Computed values

At the PBEsol level, the band of the twist of NH2 bonded to Hf and Si (mixed with the rock of NH2 bonded to Hf and Si; the lower in wavenumber of 2 such; one mode per cell) at the reacting site before the step N-HfCl(NH2)2* + NH3 → N-Hf(NH2)3* + HCl (earlier: HfCl4 binds at N-H and loses Cl as HCl, then NH3 replaces the grafted group's Cl with NH2, releasing HCl (twice)) on NH2/NH-terminated β-Si3N4(0001) (6.0 NH2 nm⁻², 6.0 NH nm⁻²) (1.5 nm² supercell) (remark: such values missed their lab check in r2SCAN+rVV10) shows a vibrational frequency in the harmonic approximation of 920 cm^-1.
At the harmonic transition-state theory on optB88-vdW//rev-vdW-DF2 level, the MoSi2(10-11) surface reaction MoF3* → MoF2* + F* (hexagonal crystal structure, Si-terminated slab) (remark: the same calculation in rev-vdW-DF2 missed its lab check on barriers; the surface itself rearranges; a bond is so stretched that an adsorbate may be little more than its pieces; the saddle has no imaginary mode on a rigid slab; the path may not begin at the reactant's pose) shows a base-10 logarithm of the forward reaction rate constant in s⁻¹ at 200 °C of 9.7, a base-10 logarithm of the forward reaction rate constant in s⁻¹ at 300 °C of 10.2 and a base-10 logarithm of the forward reaction rate constant in s⁻¹ at 400 °C of 10.5.